Computed values

[MACE-MPA-0+D3(BJ) (machine-learned potential)] La3Y2LuO9 (space group P3m1, no. 156) (remark: without LO-TO splitting): ω_max(Γ) = 528 cm^-1
[BEEF-vdW] ScHfRuIn (space group P4mm, no. 99) (remark: without LO-TO splitting): ω_max(Γ) = 239 cm^-1
[DFT-PBEsol] Pd2CuGa (space group P4/mmm) (remark: without LO-TO splitting): ω_max(Γ) = 232 cm^-1
[PET-OMat-S (machine-learned potential)] manganese disilicide (space group P4/mmm, no. 123) (remark: without LO-TO splitting): ω_max(Γ) = 454 cm^-1
[DFT-PBEsol] Ca4Al4P4CN3 (space group I4mm, no. 107) (remark: without LO-TO splitting): ω_max(Γ) = 918 cm^-1
[PET-OMAD-S (machine-learned potential)] Pb3Zn4Se7 (space group Cm, no. 8) (remark: without LO-TO splitting): ω_max(Γ) = 228 cm^-1
[SevenNet-l3i5 (machine-learned potential)] Cu3RuF7 (space group Cm) (remark: without LO-TO splitting): ω_max(Γ) = 528 cm^-1
[DFT-PBEsol] Ba3Mg2Cu2Bi4 (space group P-3m1, no. 164) (remark: without LO-TO splitting): ω_max(Γ) = 232 cm^-1